According to PBEsol, Mg3PtPd2 (P4/mmm) has a cell volume per atom of 15 A^3/atom.

At the r2SCAN+D3(BJ)-ATM level, CuGeNO (Pmc21) shows a cell volume per atom of 13 A^3/atom.

At the PBEsol level, As2BaLaNi2 (P-3m1) shows a softest optical mode frequency at q = 0 (negative if unstable) of 72.81 cm^-1, a phonon-limited in-plane resistivity ρ_ab at 300 K of 16.37 μΩ-cm, a phonon contribution to the c-axis resistivity at 300 K of 347.7 μΩ-cm, an electron-phonon coupling constant λ of 0.224 and an electronic mean free path ℓ at 300 K of 10.67 nm.

According to MACE-MPA-0 (machine-learned potential), Ag3Ni2Ti3 (P-62m) (remark: without LO-TO splitting) has an ω_max(Γ) of 202 cm^-1.

According to PBEsol+DMFT, CuNi2Pt2Ru3 (Fmmm) (+2% (001) biaxial strain, out-of-plane dimension fixed) has a maximum long-time d-shell magnetic moment in the paramagnetic phase of 0.455 Bohr magnetons, a largest instantaneous d-electron local moment of 1.639 Bohr magnetons and a ratio of the quasiparticle effective mass to the band mass of 1.412.

At the PBEsol level, BaBi2S5Sr (Cm) shows a static relative permittivity of 38.

According to PBEsol+D3(BJ), Au2S3Si (Cc) has a hole effective mass (harmonic mean over directions) of 0.575 m_0.

According to HSE06, A15 IrV3 (Pm-3n) (uniaxial ε_[001] = +3%, ε_⊥ = 0) has a theoretical bandgap energy of 0.0 eV. Measurements on unstrained IrV3 (A15, Pm-3n) find a band gap of 0 eV (a metal, no gap).